Computed values

* GeHfO8Sn2 (space group Cmm2): RPA@r²SCAN formation energy -2.3 eV atom⁻¹
* C2NTi6Zr3 (space group C2/m): PBEsol formation energy -0.7 eV atom⁻¹
* BaNa2S2Se2Sn (space group C2): PET-OMAD-S (machine-learned potential) formation energy -1.1 eV atom⁻¹
* BiCaO6SbTi (space group R3): RPA@r²SCAN formation energy -2.2 eV atom⁻¹
* Br4I2Na2Te (space group I4/m): HSE06 formation energy -0.9 eV atom⁻¹
* K2RbS4W (space group I-42m): LDA formation energy -1.0 eV atom⁻¹
* C2GeSiTi4 (space group P-6m2): PBEsol formation energy -0.9 eV atom⁻¹
* InLaYZn (space group F-43m): MACE-MPA-0 (machine-learned potential) formation energy -0.4 eV atom⁻¹